[ωB97X-D3(BJ)] the gas-phase protolysis BCl3 + NH3 → BCl2NH2 + HCl: entropy of reaction at 298 K and 1 bar = -1.4 J/(mol K), ΔZPE of reaction = -2.8 kJ mol⁻¹
[r²SCAN] wurtzite ZnO (space group P6_3mc), Nb at the Zn position, in the q = +3 charge state: smallest eigenvalue of the on-site force-constant matrix of Nb = 37.4 eV/Å², on-site IFC of Nb (intermediate axis) = 43.2 eV/Å², on-site spring constant k_max of niobium in the direction of greatest stiffness = 43.2 eV/Å²
[DD-PBE0 on HSE06 geometries] α-Al2O3, defect pair of Mg at the Al position and H at an interstitial site, charge +2, spin 1, about C1 symmetry, nucleus: H with 1 O at 0.99 Å, part of the defect, 2.9 Å from the atom with the most spin: isotropic component of the ¹H hyperfine tensor = -0.24 MHz, T(¹H) (A∥ = A_iso + 2T) = 2.42 MHz, Voronoi spin population of the atom = 0.001 electrons
[harmonic transition-state theory on rev-vdW-DF2] HCOOH* dissociation to COOH* + H* on O/Mo(110) with 6.2 O atoms/nm², lateral cell area: 1.12 nm² (remark: this method missed its lab check on clean surfaces' barriers; the barrier may be too high, as the path starts above the reactants' lowest state; the layer rearranges into a higher form than its reference, and a lower one may exist): log10 kb (s⁻¹ per site, unit coverages) at 300 °C = 5.6